Simulation summary

amorphous Si₃N₄ with 4.3×10¹⁴ cm⁻² NH₂ and 4.3×10¹⁴ cm⁻² NH, (cyclopentadienyl)trimethoxohafnium adsorbed on a full inhibitor layer of acetic acid (bound by AcOH + NH2* → C2H3O2* + NH3; 4.3 per nm²), less one molecule per cell,, cell footprint 1.16 nm²
functional: transition-state theory on r²SCAN+rVV10
remark: not checked against measurements; one patch of a glass that a learned potential made; the slab has a lower form; with estimated vibrations
kB T² d ln k_des/dT for molecular desorption at 250 °C: 0.90 eV
log10(ν_des / s⁻¹) for desorption of the intact molecule at 250 °C: 18.3
log10 of the molecular desorption rate constant in s⁻¹ at 150 °C: 7.6
log10 of the molecular desorption rate constant in s⁻¹ at 250 °C: 9.7
log10 of the molecular desorption rate constant in s⁻¹ at 350 °C: 11.1

gaseous WSF4, name: tetrafluorosulfidotungsten
functional: binary-encounter-Bethe (BEB) theory on Hartree-Fock orbitals with an ωB97M-V threshold
remark: not checked against measurements; Hartree-Fock's electronic state may differ from DFT's
peak value of the total electron ionisation cross-section Q_ion: 9.95 Å²
electron ionization (EI) cross-section peak energy: 102 eV

gaseous PF2Br, name: bromodifluorophosphine
functional: binary-encounter-Bethe (BEB) theory on Hartree-Fock orbitals with an ωB97M-V threshold
remark: not checked against measurements
peak value of the total electron ionisation cross-section Q_ion: 8.02 Å²
electron ionization (EI) cross-section peak energy: 82 eV

InGaZnO₄ in the amorphous phase, In atom (with a share of the trapped electrons; neighbours O at 2.08, 2.19, 2.27 and 2.47 Å; nearest metal In at 2.82 Å; 1.87 Å from the defect) at an O vacancy (charge 0; the missing O was bonded to 3 In and 1 Ga; nearest metals In at 1.9 Å, In at 2.0 Å, In at 2.5 Å, Ga at 2.5 Å and Ga at 2.9 Å)
functional: r²SCAN
remark: a learned potential made the glass
Δns in the atomic sphere relative to the same atom without the defect: 0.20

CH₃CH₂CHCH₂(ads) on Rh(211)
functional: rev-vdW-DF2
remark: this method missed its lab check
adsorbate binding energy (negative = attractive): -1.79 eV
formation energy relative to CH₄(g) and H₂(g): 1.68 eV

one Ti atom on free-standing pristine monolayer 1H-MoSe2, at the transition state for passing through
functional: r²SCAN+rVV10
E_def of the sheet: 5.19 eV

reaction 5 MoI4(g) + 38/3 SiH3Cl(g) → Mo5Si3(s) + 20/3 SiClI3(g) + 3 SiCl2(g) + 19 H2(g)
functional: r²SCAN+rVV10//rev-vdW-DF2
remark: this method missed its lab check, putting depositions too far uphill
electronic energy change of the reaction, ΔE: -5.86 eV
reaction free energy ΔG(T = 200 °C, pi = 1 bar for each gas): -11.40 eV
reaction free energy ΔG(T = 300 °C, pi = 1 bar for each gas): -12.40 eV
reaction free energy ΔG(T = 400 °C, pi = 1 bar for each gas): -13.43 eV

intermediate in the gas-phase ligand-exchange reaction AlCl₃ + AlI₃ → AlCl₂I + AlClI₂, spin multiplicity 1, containing both the breaking and the forming bonds
functional: ωB97X-D3(BJ)
entropy relative to the separated reactants at 298 K and 1 bar: -158.8 J/(mol K)
sum of Hirshfeld charges on the atoms of the first reactant: -0.07 e

RuAl(110) (clean surface), Ga atom (in C2H5Ga; bonded to C, and to 2 Ru and 2 Al of the surface) of reacted GaEt3 (split into C2H5Ga (on Al and Ru) and 2 × C2H5 (on Ru)), 1.00 nm⁻² coverage
functional: r²SCAN+rVV10
remark: other products may be lower
r(Ga-C): 1.98 angstrom
closest Ga–Ru contact distance to the surface: 2.44 angstrom
longest Ga–Ru(surf) bond length: 2.46 angstrom
closest Ga–Al contact distance to the surface: 2.81 angstrom
longest Ga–Al(surf) bond length: 2.82 angstrom
Δz above the uppermost heavy atom of the adsorbate-free surface: 1.9 angstrom

ZrO₂ on Al₂O₃ (both amorphous), Zr atom (bonded to 5 O at 1.99 to 2.32 Å; 2.3 Å from the defect's centre; 2.0 Å into the amorphous ZrO2 from the interface) at an O vacancy (charge +2; 3.1 Å into the amorphous ZrO2 from the interface) in a stack
functional: PBEsol ΔSCF on HSE06 geometries
remark: atoms' shifts narrowly missed their lab check; one small model of the interface; includes a wider rearrangement of the stack
Zr 3d core-level shift (CLS) referenced to the same atom in the defect-free cell: 0.66 eV
Zr 3d chemical shift due to initial-state effects, relative to the same atom in the defect-free system: 0.70 eV
final-state relaxation contribution to the Zr 3d BE shift vs. the same atom with no defect: -0.04 eV

a free-standing (100) film of 6 cation layers cut from antipolar orthorhombic (Pbca) HfO2, indexed on a 10.0 × 5.2 × 5.0 Å cell, with 3 H2O taken up on each face per 26 Å² cell
functional: r²SCAN+rVV10
remark: not checked against measurements
mean Bader charge of surface H₂O species with no bonded cation neighbors: 0.01 e

surface decomposition of SiHCl₃* to SiHCl₂* + Cl* on the Si termination of tetragonal-phase WSi₂(112)
functional: optB88-vdW//rev-vdW-DF2
remark: not checked against measurements
reaction energy with each species adsorbed separately: -1.35 eV

gaseous SiMe3Cl
functional: PBE0-D3(BJ)
Si-C bond length (central atom to ligand): 1.862 angstrom
Si-Cl bond length (central atom to ligand): 2.082 angstrom
intrinsic atomic orbital partial charge on the central silicon: 1.21 e
q_Bader(Si), central atom: 2.86 e

N on O's site in amorphous In-Ga-Zn oxide (In:Ga:Zn = 3:1:1), at an O site originally bonded to In at 2.10 Å, In at 2.18 Å, In at 2.23 Å, In at 2.40 Å
functional: HSE06
remark: a learned potential made the glass; not checked against measurements, and a related check on crystals missed; one site in one model
ε(+1/-1) − Ev: 1.19 eV

zinc-blende Al₀.₇₅Sc₀.₂₅N doped with 6.25% Mg on the cation sublattice and compensated by 2.08% vacancies on the N sublattice, fully relaxed Al₃₃Sc₁₂Mg₃N₄₇ supercell, one special quasi-random structure
functional: r²SCAN+rVV10
N effective coordination number: 3.9
mean bond length around N: 1.939 angstrom

CH₃C(O)OOH + Si(OH)(CH₃)(SiH₃)₂ → CH₃COOH + Si(OH)(CH₃)(SiH₃)(OSiH₃) (in water), 1 M undissociated species in pure water, implicit solvent only
functional: LC-ωPBE-D3(BJ)/SMD//B3LYP-D4
remark: checked against only a few measurements
Gibbs free energy of reaction at 25 °C: -527.8 kJ mol⁻¹

gas-phase reaction SiCl3(OMe) → SiCl3 + OMe
functional: ωB97M-V//PBE0-D3(BJ)
remark: not checked against measurements
enthalpy of bond dissociation at 298 K: 488.2 kJ mol⁻¹
ΔGr at 298 K and 1 bar: 438 kJ mol⁻¹
ΔGr at 500 K and 1 bar: 402 kJ mol⁻¹
ΔGr at 700 K and 1 bar: 367 kJ mol⁻¹

ZnTe (F-43m), Ge on Zn's site
functional: DD-RSH-CAM
remark: a charge may not be stable; spin-orbit coupling matters here, and is left out
ε(0/-2) − Ev: 2.54 eV
Ec − ε(0/-2): 0.27 eV

interfacial Si in the Ru(0001)/Ti-TiN(111) coincidence interface (Ti-terminated TiN), solute on the most open Ru site, one per 1.01 nm², 16:13 cell match, 13.9° rotation, TiN strain 0.3% and 0.3%
functional: r²SCAN
remark: not checked against measurements; an idealized interface, with no sites tried inside the TiN
solute binding energy relative to a substitutional site in bulk Ru, negative if bound: -0.41 eV

SiCl₂I₂* dissociation to SiClI₂* + Cl* on Si-terminated PtSi(011) (cell axes ordered b < a < c)
functional: r²SCAN+rVV10//rev-vdW-DF2
remark: the same calculation in rev-vdW-DF2 missed its lab check; further bonds break past the saddle
transition-state energy referenced to the vapour-phase reactant: -0.28 eV

aqueous oxidation of the Si-Si bond of SiH(OSiH3)(SiH3)-SiH3 (a cluster model of silicon's native oxide) by HO2⁻, extra explicit H2O: 3, etchant: 1 mol/L, reaction type: multistep oxidation
functional: B3LYP-D4/C-PCM
remark: this method missed its lab check
free-energy increase ΔG at 25 °C between the two states identified by ωB97M-V as setting the barrier: 35.0 kJ mol⁻¹

the gas-phase abstraction MoO2Cl2 + SiCl3 → MoO2Cl + SiCl4
functional: r²SCAN-D4//ωB97X-D3(BJ)
remark: the same calculation in ωB97M-V missed its lab check on transition metals' reaction enthalpies
enthalpy change from reactants to products at 298 K: -14.6 kJ mol⁻¹

an O vacancy near the interface of amorphous HfO2 on amorphous InGa3Zn2O8, 1.0 Å into the amorphous HfO2 from interface 1, at a site bonded to 3 Hf
functional: TASK
remark: one site in one model; shallow levels aren't counted; includes a wider rearrangement of the stack; a lower structure may be missing
stable charge state across the a-InGa₃Zn₂O₈ band gap: 2 e

(111)-oriented bixbyite In₂O₃ with 0.6 oxygen atoms per nm² of its clean surface exchanged for chlorine at 2 Cl per O, simulation cell with a 1.78 nm² cross-section parallel to the surface
functional: r²SCAN+rVV10
average Bader charge, before surface modification, on surface In atoms that receive 1 added Cl: 1.93 e
mean atoms-in-molecules (AIM) Bader charge after the modification for surface In having 1 added Cl in its coordination shell: 1.92 e
initial mean bond distance to back-bonded O neighbors, intact bonds, for surface In that takes up 1 added Cl: 2.204 angstrom
avg. In-O back bond length, modified surface, intact bonds, surface In with 1 added Cl: 2.180 angstrom

an O vacancy with added 2 F near the interface of amorphous SiO2 on amorphous InGaZnO4 (model 2), 0.5 Å into the amorphous SiO2 from interface 2
functional: r²SCAN
remark: one site in one model; includes a wider rearrangement of the stack; not checked against measurements
E_bind (>0 if bound) with respect to 2 separate F_i at 5.4 Å inside a-SiO₂, EF at the a-InGaZnO₄ valence-band maximum: 3.84 eV
binding energy relative to 2 separated F interstitials 5.4 Å deep in amorphous SiO₂ (positive for binding), with the Fermi level at the a-InGaZnO₄ midgap: 5.35 eV
BE (positive if bound) vs. 2 separate interstitial F 5.4 Å into a-SiO₂, EF set at the a-InGaZnO₄ CBM: 6.23 eV

Σ31 (7-32)[11-2] symmetric tilt grain boundary in bcc Mo
functional: r²SCAN
distance from the centre of the largest interstitial void to the nearest atomic nucleus: 2.17 angstrom

amorphous In-Zn oxide (In:Zn = 1:1), Zn atom (bonded to 4 O at 1.95 to 2.04 Å) (the higher in coupling of 2 such), defect-free, quenched sample 1
functional: HSE06 on r²SCAN geometries
remark: such values missed their lab check; a learned potential made the glass
nuclear quadrupole coupling constant C_Q of ⁶⁷Zn: 25.9 MHz

a-InGaZnO (In:Ga:Zn = 5:1:6), Zn atom (bonded to 4 O at 1.90 to 2.06 Å) (the lower in coupling of 2 such), defect-free, melt-quenched sample 2
functional: r²SCAN
remark: such values missed their lab check; a learned potential made the glass
nuclear quadrupole coupling constant C_Q of ⁶⁷Zn: -14.2 MHz
quadrupolar asymmetry parameter ηQ: 0.45

a-InGaZnO (In:Ga:Zn = 1:4:1), O atom (neighbours Ga at 1.80 Å (which has 3 O), Ga at 1.86 Å (4 O), In at 2.60 Å (6 O); 2.96 Å from the defect) at an O vacancy (charge +1; the missing O was bonded to 1 In and 2 Ga; nearest metals Ga at 1.8 Å, Ga at 1.9 Å, In at 2.2 Å, Ga at 3.0 Å and Ga at 3.2 Å)
functional: HSE06 on r²SCAN geometries
remark: a learned potential made the glass; this form is never the stable one in HSE06
s contribution to the local spin moment in the PAW sphere: 0.003 electrons
p-projected spin density integrated over the atomic PAW sphere: 0.065 electrons

substitutional iridium on an tantalum site in a-Cu₅₀Ta₅₀, site-averaged
functional: PBEsol on r²SCAN geometries
remark: not checked against measurements; a learned potential made the glass; only 2 sites gave a value
energy of substitution with Ir and Ta chemical potentials taken from the bulk elements: -0.95 eV

a-InGaZnO (In:Ga:Zn = 1:3:6), Zn atom (bonded to 4 O at 1.90 to 2.10 Å), defect-free, melt-quenched sample 2
functional: r²SCAN
remark: such values missed their lab check; a learned potential made the glass
nuclear quadrupole coupling constant C_Q of ⁶⁷Zn: 25.3 MHz
quadrupolar asymmetry parameter ηQ: 0.28

Si-O bond breaking by H2O in the water-solvated SiF₃-OSiF₃ cluster model of SiO₂, in neat water with 3 additional explicit waters, associative route
functional: ωB97M-V/SMD//B3LYP-D4
remark: this method missed its lab check
ΔE‡_elec(gas) contribution to ΔG‡ (25 °C): 20.2 kJ mol⁻¹
continuum solvation contribution to ΔG‡ at 25 °C: 32.7 kJ mol⁻¹
contribution of the zero-point energy change to the free energy of activation at 25 °C: -15.6 kJ mol⁻¹
thermal enthalpy correction to ΔG‡ (excluding ZPE) at 25 °C: 1.7 kJ mol⁻¹
-TΔS term in the Gibbs free energy barrier at 25 °C: -6.1 kJ mol⁻¹